DFT results

Within r2SCAN on HSE06 geometries, Mn_Ga–Si_Ga in wurtzite GaN (space group P63mc) (charge 0, spin 5/2, about Cs symmetry, nucleus: Ga with 4 N at 1.91 to 1.96 Å, 3.18 Å from the atom with the most spin) is found to have a ⁶⁹Ga quadrupole coupling constant of -10.5 MHz and a spin-up minus spin-down electron count in the atom's Voronoi cell of 0.010 electrons.